First-principles data

Ag2In2SnS6 (C2/m, no. 12) | r2SCAN meta-GGA | K/G: 2.01 | v_l: 3.54 km s⁻¹ | transverse acoustic velocity: 1.94 km s⁻¹ | average sound speed v_avg: 2.16 km s⁻¹ | Debye temp.: 230 K | κ_L,min: 0.53 W/m·K